Computed values

Task: estimate the r²SCAN with HSE06 band edges result for N on the O site (N(O)) in KS2O3 in Cc, No. 9 (site 4a at 0.12 0.06 0.44).
Answer: transition level above valence band (+1/0) 1.34 eV, transition level below conduction band (+1/0) 3.78 eV, transition level above valence band (0/-1) 2.15 eV and transition level below conduction band (0/-1) 2.96 eV

Q: What does HSE06 give for a Sb-site vacancy (V(Sb)) in Zr2Pt2GaSb (zirconium platinum gallium antimonide) in I-42d, No. 122?
A: The transition level above valence band (-2/-3) is 1.30 eV and the transition level below conduction band (-2/-3) is 0.11 eV.

Q: What does r²SCAN+rVV10 with HSE06 band edges give for antisite Bi on the Te sublattice (Bi(Te)) in BiScTe3 (bismuth scandium telluride) in R3m, No. 160 (site 3a at 0 0 0.39)?
A: The transition level above valence band (0/-1) is 0.01 eV and the transition level below conduction band (0/-1) is 1.28 eV.

Q: What does r²SCAN with HSE06 band edges give for F on the O site (F(O)) in BiCuW2O8 (bismuth copper tungsten oxide) in P-1, No. 2 (site 2i at 0.5 0.73 0.92) (remark: further charges may be stable)?
A: The transition level above valence band (+1/0) is 1.54 eV and the transition level below conduction band (+1/0) is 0.81 eV.

Q: What does HSE06 give for Sn on Ga's site next to a vacancy of Ga in wurtzite GaN in P63mc?
A: The transition level above valence band (+1/0) is 0.88 eV, the transition level below conduction band (+1/0) is 2.32 eV, the transition level above valence band (0/-1) is 1.52 eV, the transition level below conduction band (0/-1) is 1.67 eV, the transition level above valence band (-1/-2) is 1.92 eV and the transition level below conduction band (-1/-2) is 1.28 eV.

Q: What does DD-RSH-CAM give for antisite Al on the S sublattice (Al(S)) in MgAl2S4 (magnesium aluminum sulfide) in R-3m, No. 166?
A: The transition level above valence band (+3/+1) is 2.04 eV, the transition level below conduction band (+3/+1) is 1.71 eV, the transition level above valence band (-1/-3) is 3.17 eV and the transition level below conduction band (-1/-3) is 0.58 eV.

Q: What does r2SCAN give for a Ca–Zn defect pair (Ca(Al)–Zn(Al)) in alpha-Al2O3 in R-3c, No. 167?
A: The transition level above valence band (0/-1) is 0.59 eV and the transition level above valence band (-1/-2) is 1.43 eV.

Task: estimate the HSE06 result for Li on the Hg site (Li(Hg)) in AgCuHgSiS4 in I-4, No. 82.
Answer: transition level above valence band (0/-1) 0.06 eV and transition level below conduction band (0/-1) 1.40 eV

Task: estimate the DD-RSH-CAM result for Li on the Ca site (Li(Ca)) in Ca2LaNbO6 (calcium lanthanum niobium oxide) in Pc, No. 7 (site 2a at 0.23 0.25 0.75).
Answer: transition level above valence band (+3/+2) 1.65 eV, transition level below conduction band (+3/+2) 4.76 eV, transition level above valence band (+2/+1) 1.94 eV, transition level below conduction band (+2/+1) 4.46 eV, transition level above valence band (+1/-1) 2.09 eV and transition level below conduction band (+1/-1) 4.32 eV

Task: estimate the r²SCAN+rVV10 with HSE06 band edges result for interstitial Br in CuAlBr4 in P-42c.
Answer: transition level above valence band (0/-1) 1.75 eV and transition level below conduction band (0/-1) 2.23 eV

Task: estimate the r²SCAN with HSE06 band edges result for In-site Pr in ordered In0.5Al0.5N in Pmc21 (remark: 4f levels left out).
Answer: transition level above valence band (+1/0) 0.16 eV and transition level below conduction band (+1/0) 2.34 eV

Task: estimate the r²SCAN+rVV10 with HSE06 band edges result for an As-site vacancy (V(As)) in CdAlAsSe in R3m, No. 160 (remark: further charges may be stable).
Answer: transition level above valence band (-1/-2) 1.75 eV and transition level below conduction band (-1/-2) 0.26 eV

Q: What does HSE06 give for F on the O site (F(O)) in BaGa2Ge2O8 in P21/c, No. 14 (site 4e at 0.43 0.19 0.57)?
A: The transition level above valence band (+1/-1) is 4.10 eV and the transition level below conduction band (+1/-1) is 1.22 eV.

Task: estimate the DD-RSH-CAM result for a N-site vacancy (V(N)) in wurtzite-derived Mg2SbN3 in Cmc21, No. 36 (site 8b at 0.16 0.17 0.39) (remark: further charges may be stable).
Answer: transition level above valence band (+2/+1) 0.35 eV, transition level below conduction band (+2/+1) 2.98 eV, transition level above valence band (+1/0) 3.28 eV and transition level below conduction band (+1/0) 0.04 eV

Task: estimate the HSE06 result for F on the O site (F(O)) in Ba2SrO3 (barium strontium oxide) in Immm, No. 71 (site 4j at 0.5 0 0.15) (remark: further charges may be stable).
Answer: transition level above valence band (+1/0) 3.54 eV and transition level below conduction band (+1/0) 0.00 eV

Q: What does r²SCAN+rVV10 with HSE06 band edges give for Nd on the Zn site (Nd(Zn)) in defect chalcopyrite ZnAl2Te4 (remark: 4f levels left out)?
A: The transition level above valence band (+1/0) is 1.76 eV and the transition level below conduction band (+1/0) is 0.68 eV.

Task: estimate the DD-RSH-CAM result for F on the Se site (F(Se)) in cristobalite-like GeSe2 in I-42d, No. 122.
Answer: transition level above valence band (+1/0) 1.31 eV, transition level below conduction band (+1/0) 1.68 eV, transition level above valence band (0/-1) 1.62 eV and transition level below conduction band (0/-1) 1.38 eV

Task: estimate the HSE06 result for a Te-site vacancy (V(Te)) in YAgTe2 (yttrium silver telluride) in P-421m, No. 113.
Answer: transition level above valence band (+2/0) 0.70 eV and transition level below conduction band (+2/0) 0.75 eV

Task: estimate the HSE06 result for C on the N site (C(N)) in LiBeN (lithium beryllium nitride) in P21/c, No. 14.
Answer: transition level above valence band (+1/0) 0.64 eV, transition level below conduction band (+1/0) 3.26 eV, transition level above valence band (0/-1) 1.88 eV and transition level below conduction band (0/-1) 2.02 eV

Task: estimate the HSE06 result for Mn on the Hg site (Mn(Hg)) in BaHgSe2 (barium mercury selenide) in Pmc21, No. 26 (site 2b at 0.5 0.14 0.51).
Answer: transition level above valence band (+1/0) 0.07 eV and transition level below conduction band (+1/0) 1.49 eV

Q: What does r²SCAN+rVV10 with HSE06 band edges give for Sr on the Rb site (Sr(Rb)) in RbTi2Br9 (rubidium titanium bromide) in P2/c, No. 13 (remark: further charges may be stable)?
A: The transition level above valence band (+1/0) is 1.83 eV and the transition level below conduction band (+1/0) is 0.86 eV.

Task: estimate the HSE06 result for a Ca-site vacancy (V(Ca)) in Ca6GaN5 (calcium gallium nitride) in P63/mcm, No. 193 (remark: further charges may be stable).
Answer: transition level above valence band (+4/+3) 0.16 eV, transition level below conduction band (+4/+3) 1.47 eV, transition level above valence band (+3/+2) 0.58 eV, transition level below conduction band (+3/+2) 1.05 eV, transition level above valence band (+2/-2) 1.29 eV and transition level below conduction band (+2/-2) 0.34 eV

Task: estimate the DD-RSH-CAM result for a H interstitial defect (H(i)) in γ-BiB3O6.
Answer: transition level above valence band (+1/-1) 4.69 eV and transition level below conduction band (+1/-1) 1.37 eV

Task: estimate the PBE0 result for a Hf–Mo defect pair (Hf(In)–Mo(In)) in cubic In2O3.
Answer: transition level above valence band (+3/+2) 2.35 eV

Task: estimate the HSE06 result for Cl on the S site (Cl(S)) in ullmannite-type BiIrS (remark: further charges may be stable).
Answer: transition level above valence band (+1/0) 1.39 eV and transition level below conduction band (+1/0) 0.01 eV

Task: estimate the HSE06 result for F on O's site in Ba2LaTaO6 in P21/c (site 4e at 0.2 0.0 0.27) (remark: further charges may be stable).
Answer: transition level above valence band (+1/0) 5.09 eV and transition level below conduction band (+1/0) 0.00 eV

Q: What does r²SCAN with HSE06 band edges give for Pr on the Ca site (Pr(Ca)) in Ca2TiSnSi2O10 in P-1, No. 2 (remark: further charges may be stable; 4f levels left out)?
A: The transition level above valence band (+1/0) is 3.81 eV and the transition level below conduction band (+1/0) is 1.23 eV.

Task: estimate the r²SCAN+rVV10 with HSE06 band edges result for a H interstitial defect (H(i)) in TlDySe2 (thallium dysprosium selenide) in R-3m, No. 166 (remark: 4f levels left out).
Answer: transition level above valence band (+1/-1) 0.25 eV and transition level below conduction band (+1/-1) 1.45 eV

Q: What does HSE06 give for Cr on the Mg site (Cr(Mg)) in MgInAlTe4 (magnesium indium aluminum telluride) in I-4, No. 82?
A: The transition level above valence band (+1/0) is 0.16 eV, the transition level below conduction band (+1/0) is 2.02 eV, the transition level above valence band (0/-1) is 1.44 eV and the transition level below conduction band (0/-1) is 0.74 eV.

Q: What does DD-RSH-CAM give for La on the Sr site (La(Sr)) in SrCu2GeSe4 in Ama2, No. 40 (remark: further charges may be stable)?
A: The transition level above valence band (+1/-1) is 2.13 eV and the transition level below conduction band (+1/-1) is 0.10 eV.

Q: What does HSE06 give for Li on Ca's site in CaB4O7 in Pmn21 (remark: further charges may be stable)?
A: The transition level above valence band (0/-1) is 0.77 eV and the transition level below conduction band (0/-1) is 7.82 eV.

Task: estimate the HSE06 result for interstitial H in MgF2 in Pbcn.
Answer: transition level above valence band (+1/-1) 7.12 eV and transition level below conduction band (+1/-1) 2.54 eV